Within GGA-PBE, NbHf3O8 (space group Pm-3m) (remark: doubtful: the average over energy may be far from the value at the Fermi level itself, and can even change the other way) is found to have an average DOS within approximately ±0.4 eV of the Fermi level of 0.328 states/eV per atom.
An isolated sheet of AlSb was studied in GGA-PBE, where its work function Φ equals 4.21 eV.